Calculated properties

At the DD-r2SCAN level, the F-P pair (F(i)–P(N)) in wurtzite GaN (net spin 0 μB at charge +3 and 1 μB at charge +2, in a metastable form at charge +3) (remark: it has rearranged away from the named sites; one charge is never the lowest (negative U)) shows a configuration coordinate displacement ΔQ for the +3/+2 transition of 2.82 amu^½ Å and a max. atomic displacement, +3/+2 of 0.20 angstrom. According to PBEsol on HSE06 geometries, the N-N pair (N(O)–N(O)) in ferroelectric orthorhombic HfO2 (charge -1, spin 1/2, on the O site with 3 Hf at a mean 2.10 Å and the O site with 4 Hf at a mean 2.18 Å, about C1 symmetry, nucleus: Hf with 6 O at 2.04 to 2.27 Å and 1 N at 2.17 Å, 2.17 Å from the atom with the most spin) (remark: this charge is never the stable one; the electron may be partly the host's own; the isotropic part lacks core polarization) has an isotropic hyperfine coupling constant of ¹⁷⁷Hf of -19.1 MHz and a dipolar ¹⁷⁷Hf hyperfine coupling constant T (A∥ = a_iso + 2T) of -0.27 MHz. At the r2SCAN-D4//ωB97X-D3(BJ) level, gaseous Fe(CO)3(py) (name: tricarbonyl(pyridine)iron) (remark: not checked against measurements) shows a vertical ionization potential of 7.18 eV, a vertical electron affinity (VEA) of 1.13 eV, an electron affinity (adiabatic) of 1.51 eV and a vertical detachment energy (VDE) of the anion of 1.52 eV. According to r2SCAN+rVV10, a surface O atom (bonded to Zn, and to Hf of the adsorbate; 0.6 Å above the adsorbate-free surface's top heavy atom) beside the adsorbed product of the step O-H* + Hf(NMe2)4 → O-Hf(NMe2)3* + HNMe2 on hydroxylated wurtzite ZnO(0001), with 5.6 bridging OH per nm² (coverage 0.92 per nm²) (remark: the slab has an unscreened polarization field; the product may have lower forms) has a length of the O–Zn bond of 1.93 angstrom and a bond length between surface O and adsorbate Hf of 1.90 angstrom. At the r²SCAN level, the O-N pair (O(P)–N(P)) in zinc-blende InP (space group F-43m) (charge -1, C1 but nearly Cs symmetry, local vibrational mode: the 5th highest of 5) shows a kinetic energy distribution (KED) fraction for the N atom in the defect of 0.78 and a vibration angle of the defect's N atom from a ⟨111⟩ direction of 3 degrees. According to LAK on r2SCAN geometries, Zn-doped GaP (F-43m, 6.25% of Ga sites substituted, 1.5×10²¹ cm⁻³) (periodic array of neutral dopants, at the undoped r2SCAN lattice, no spin-orbit coupling) (remark: not checked against measurements) has a Fermi velocity relative to that of the undoped band, corrected for supercell zone folding of 0.98, a Fermi-surface spectral weight of the unfolded band of 85 %, a fraction of the band's weight on zinc at the Fermi surface of 5.4 % and a projected weight of the undoped band on the atom to be replaced, at the Fermi surface of 1.7 %. At the HSE06 on r2SCAN+rVV10 geometries level, polar Pca2₁ Hf0.5Zr0.5O2 containing Mg on 6.25% of cation sites together with compensating O-site vacancies on 3.12% of O sites ((111) film at +2% biaxial strain, one quasi-random Hf15Zr15Mg2O62 cell, uniform polarization reversal with oxygen crossing the cation planes, through Pbcm) shows a calculated electronic band gap (at the transition state) of 4.67 eV. According to HSE06-D3(BJ)//r2SCAN+rVV10, the etch reaction CuO(s) + 2 Hacnac(g) → Cu(acnac)2(g) + H2O(g) (acnac = 4-iminopent-2-en-2-olate) of periodic bulk crystal of CuO (space group P21/c) (remark: only r2SCAN+rVV10 has a lab check's verdict; r2SCAN+rVV10 distorts this crystal's cell) has an overall energy of reaction per atom etched of 0.09 eV.